Computed values

| compound | space group | system | functional | volume [Å³/atom] |
|---|---|---|---|---|
| Zn4Ta2O9 | P-3c1 | +3% biaxial strain in the (10-10) plane | LDA | 10.9 |